reaction SiHCl3* → SiHCl2* + Cl* on Si-terminated CoSi2(111) precovered with 1.3 iPr-amd per nm², 1.49 nm² cell, iPr-amd: N,N'-diisopropylacetamidinate by rev-vdW-DF2 (remark: this method missed its lab check on clean surfaces' barriers; the clean surface's cell may differ in width; it binds differently on the clean surface) => energy of the transition state less that on the clean surface, both relative to the gas -0.09 eV
reaction AlH(CH3)2* → Al(CH3)2* + H* on Al/Sc-terminated Al3Sc(111) precovered with 2.5 (MeCp) per nm², 2.03 nm² cell by optB88-vdW//rev-vdW-DF2 (remark: the same calculation in rev-vdW-DF2 missed its lab check on clean surfaces' barriers; the surface itself rearranges; the layer rearranges into a higher form than its reference, and a lower one may exist; may include a further rebuilding of the surface; the clean surface was searched harder than the layer; the clean surface's cell may differ in width) => energy of the transition state less that on the clean surface, both relative to the gas 0.58 eV
reaction HCOOH* → CHOH* + O* on Ru(10-15) precovered with 1.2 DMPD per nm², 1.69 nm² cell, dmpd: 2,4-dimethylpentadienyl by optB88-vdW//rev-vdW-DF2 (remark: the same calculation in rev-vdW-DF2 missed its lab check on clean surfaces' barriers; the clean surface was searched harder than the layer; the clean surface's cell may differ in width) => energy of the transition state less that on the clean surface, both relative to the gas 0.06 eV
reaction Ir(C2H4)2(Cp)* → Ir(C2H4)2* + (Cp)* on Ir(111) precovered with 1.2 (Cp) per nm², 1.61 nm² cell by rev-vdW-DF2 (remark: this method missed its lab check on clean surfaces' barriers; the clean surface's value is doubtful; DFT didn't follow the whole path; it binds differently on the clean surface) => energy of the transition state less that on the clean surface, both relative to the gas 0.63 eV
dissociation of adsorbed H2O to adsorbed OH and H on Rh(211) with 1.7 preadsorbed acetylacetonate ligands per nm², 1.78 nm² cell, acac: acetylacetonate by RPBE//rev-vdW-DF2 (remark: the clean surface's cell may differ in width) => energy of the transition state less that on the clean surface, both relative to the gas 0.05 eV
the reaction Mo((CH3)3CN)2(N(CH3)2)2* → Mo((CH3)3CN)2(CH3NCH2)(N(CH3)2)* + H* on Mo(110) precovered with 4.6 CN per nm², 1.75 nm² cell by RPBE//rev-vdW-DF2 (remark: the surface itself rearranges; the layer rearranges into a higher form than its reference, and a lower one may exist; the clean surface's cell may differ in width) => energy of the transition state less that on the clean surface, both relative to the gas 3.17 eV
reaction Al(N(CH3)2)2(CH3)* → Al(N(CH3)2)(CH3)* + N(CH3)2* on Al-terminated Al3Ti(110) precovered with 8.6 C per nm², 1.4 nm² cell by RPBE//rev-vdW-DF2 (remark: the layer has a lower arrangement that the search missed; the surface itself rearranges; counts from the reactant's rearranged layer; may include a further rebuilding of the surface; it binds differently on the clean surface) => energy of the transition state less that on the clean surface, both relative to the gas -1.84 eV
reaction Al(C2H5)3* → Al(C2H5)2* + C2H5* on Al/Ni-terminated NiAl(110) precovered with 3.0 Me-amd per nm², 1.64 nm² cell, Me-amd: N,N'-dimethylacetamidinate by r²SCAN+rVV10//rev-vdW-DF2 (remark: the same calculation in rev-vdW-DF2 missed its lab check on clean surfaces' barriers; the barrier may be too high, as the path starts above the reactants' lowest state; it binds differently on the clean surface; the clean surface's cell may differ in width) => energy of the transition state less that on the clean surface, both relative to the gas 1.91 eV
reaction Cu(hfac)(cod)* → Cu(CF3C(O)CC(CF3)O)(cod)* + H* on Al-terminated θ-CuAl2(001) precovered with 1.6 hfac per nm², 1.83 nm² cell, cod: 1,5-cyclooctadiene, hfac: hexafluoroacetylacetonate by rev-vdW-DF2 (remark: this method missed its lab check on clean surfaces' barriers; the surface itself rearranges; the layer rearranges into a higher form than its reference, and a lower one may exist; the clean surface was searched harder than the layer; it binds differently on the clean surface) => energy of the transition state less that on the clean surface, both relative to the gas 0.77 eV
reaction Ru(dmbd)(CO)3* → Ru(CH3C(CH2)C(CH2)CH2)(CO)3* + H* on Al-terminated RuAl(100) precovered with 6.2 CH3 per nm², 1.61 nm² cell, dmbd: 2,3-dimethylbutadiene by rev-vdW-DF2 (remark: this method missed its lab check on clean surfaces' barriers; the barrier may be too high, as the path starts above the reactants' lowest state; it binds differently on the clean surface) => energy of the transition state less that on the clean surface, both relative to the gas 1.92 eV
SiH3CH3* → SiH2CH3* + H* on Si-precovered Co/Si-terminated CoSi(100) (13.7 Si/nm²), 1.17 nm² cell by optB88-vdW//rev-vdW-DF2 (remark: the same calculation in rev-vdW-DF2 missed its lab check on clean surfaces' barriers; it binds differently on the clean surface) => energy of the transition state less that on the clean surface, both relative to the gas 1.18 eV
the reaction Si2H6* → 2 SiH3* on Ni-terminated δ-Ni2Si(100) (axes b < a < c) precovered with 13.4 Si per nm², 1.05 nm² cell by rev-vdW-DF2 (remark: this method missed its lab check on clean surfaces' barriers; the clean surface was searched harder than the layer; it binds differently on the clean surface) => energy of the transition state less that on the clean surface, both relative to the gas 3.02 eV
AlI3* → AlI2* + I* on Ir-precovered Al/Ir-terminated IrAl(110) (15.6 Ir/nm²), 1.02 nm² cell by optB88-vdW//rev-vdW-DF2 (remark: the same calculation in rev-vdW-DF2 missed its lab check on clean surfaces' barriers; the clean surface's value is doubtful) => energy of the transition state less that on the clean surface, both relative to the gas -0.16 eV
Ta(CH3)3Cl2(ads) → Ta(CH3)2Cl2(ads) + CH3(ads) on the Al-terminated (110) surface of Al3Ta at a CH3CH(CH2)CH3 precoverage of 3.6 nm⁻², 1.4 nm² cell by r²SCAN+rVV10//rev-vdW-DF2 (remark: the same calculation in rev-vdW-DF2 missed its lab check on clean surfaces' barriers; it binds differently on the clean surface; DFT didn't follow the whole path; the clean surface's value is doubtful) => energy of the transition state less that on the clean surface, both relative to the gas 0.82 eV
the reaction SiH4* → SiH3* + H* on Si-terminated NbSi2(10-12) precovered with 6.5 Br per nm², 1.53 nm² cell by r²SCAN+rVV10//rev-vdW-DF2 (remark: the same calculation in rev-vdW-DF2 missed its lab check on clean surfaces' barriers; the surface itself rearranges; it binds differently on the clean surface) => energy of the transition state less that on the clean surface, both relative to the gas 1.35 eV
Ti(CH3)Cl3* dissociation to Ti(CH2)Cl3* + H* on the (111) face of Si-terminated C54 TiSi2 carrying 17.6 H per nm², 1.36 nm² cell by rev-vdW-DF2 (remark: this method missed its lab check on clean surfaces' barriers; the layer has a lower arrangement that the search missed; the surface itself rearranges; the layer rearranges into a higher form than its reference, and a lower one may exist; the search may have missed a lower arrangement of the layer; may include a further rebuilding of the surface; the clean surface was searched harder than the layer) => energy of the transition state less that on the clean surface, both relative to the gas 0.87 eV
step Si3H8* → SiH3SiHSiH3* + H* on Si-precovered CsCl-type RuSi(110) (Ru/Si termination, 14.4 Si nm⁻²), 0.97 nm² cell by rev-vdW-DF2 (remark: this method missed its lab check on clean surfaces' barriers; the surface itself rearranges; the clean surface was searched harder than the layer; it binds differently on the clean surface) => energy of the transition state less that on the clean surface, both relative to the gas 3.27 eV
H loss from SiH4* to give SiH3* and H* on the Si-terminated (10-12) facet of TaSi2 already carrying 11.8 Si adatoms per nm², 1.53 nm² cell by r²SCAN+rVV10//rev-vdW-DF2 (remark: the same calculation in rev-vdW-DF2 missed its lab check on clean surfaces' barriers; it binds differently on the clean surface) => energy of the transition state less that on the clean surface, both relative to the gas 1.03 eV
the reaction Ni(CH2CHCH2)(Cp)* → Ni(CH2CHCH2)* + (Cp)* on Si-terminated NiSi2(111) precovered with 5.2 CH3 per nm², 1.15 nm² cell by r²SCAN+rVV10//rev-vdW-DF2 (remark: the same calculation in rev-vdW-DF2 missed its lab check on clean surfaces' barriers; DFT didn't follow the whole path; the clean surface's value is doubtful; it binds differently on the clean surface) => energy of the transition state less that on the clean surface, both relative to the gas 1.15 eV
the reaction NiCp(NO)* → Ni(cyclo[CCHCHCHCH])(NO)* + H* on Ni/Si-terminated NiSi(111) precovered with 1.9 (Cp) per nm², 1.54 nm² cell by rev-vdW-DF2 (remark: this method missed its lab check on clean surfaces' barriers; the clean surface's cell may differ in width) => energy of the transition state less that on the clean surface, both relative to the gas -0.09 eV
reaction SiH3CH3* → CH3* + SiH3* on Si-terminated PtSi(011) (axes b < a < c) precovered with 5.1 F per nm², 1.58 nm² cell by r²SCAN+rVV10//rev-vdW-DF2 (remark: the same calculation in rev-vdW-DF2 missed its lab check on clean surfaces' barriers; it binds differently on the clean surface) => energy of the transition state less that on the clean surface, both relative to the gas 0.96 eV
MoF6* dissociation into MoF5* and F* on Si-terminated Mo3Si(110) with 5.2 preadsorbed I atoms per nm², 1.35 nm² cell by RPBE//rev-vdW-DF2 (remark: it binds differently on the clean surface) => energy of the transition state less that on the clean surface, both relative to the gas 0.01 eV
elementary step WOF4* → WF4* + O* on the Si termination of tetragonal WSi2(112) at 5.6 nm⁻² I precoverage, 1.24 nm² cell by rev-vdW-DF2 (remark: this method missed its lab check on clean surfaces' barriers; the layer has a lower arrangement that the search missed; the surface itself rearranges; the layer rearranges into a higher form than its reference, and a lower one may exist; may include a further rebuilding of the surface; DFT didn't follow the whole path; it binds differently on the clean surface; the clean surface's value is doubtful) => energy of the transition state less that on the clean surface, both relative to the gas 1.26 eV
reaction SiH3CH3* → CH3* + SiH3* on Si-terminated IrSi(011) (axes b < a < c) precovered with 5.1 F per nm², 1.57 nm² cell by rev-vdW-DF2 (remark: this method missed its lab check on clean surfaces' barriers; the barrier may be too high, as the path starts above the reactants' lowest state; the surface itself rearranges; the layer rearranges into a higher form than its reference, and a lower one may exist; the clean surface's value is doubtful) => energy of the transition state less that on the clean surface, both relative to the gas 1.18 eV